Calculated properties

tetragonal LiS [I4/mmm, No. 139] | HSE06 | direction-averaged hole mass mh (harmonic mean) 0.772 m_e
monoclinic AgCuC8N6 [Cm, No. 8] | rev-vdW-DF2 (remark: doubtful) | direction-averaged hole mass mh (harmonic mean) 2.154 m_e
tetragonal Sr2OTe [P4/nmm, No. 129], pressurized to 4 GPa | MGGAC | direction-averaged hole mass mh (harmonic mean) 0.765 m_e | median energy of optical transitions 6.905 eV
Zn4HgSeTe4 [P1], +2.4% biaxial strain in the (001) plane | vdW-DF-cx | direction-averaged hole mass mh (harmonic mean) 0.135 m_e
SrCaO4 [C2] | mBJ | direction-averaged hole mass mh (harmonic mean) 2.019 m_e
monoclinic C6H8As2 [P21/c, No. 14], pressurized to 4 GPa | HLE17 | direction-averaged hole mass mh (harmonic mean) 0.413 m_e
trigonal ordered Cd0.75Mg0.25Se0.625Te0.375 [P3m1, No. 156] | r2SCAN | direction-averaged hole mass mh (harmonic mean) 0.341 m_e
tetragonal LiNa2PSe4 [I-4, No. 82] | mBJ | direction-averaged hole mass mh (harmonic mean) 1.196 m_e | median energy of optical transitions 7.166 eV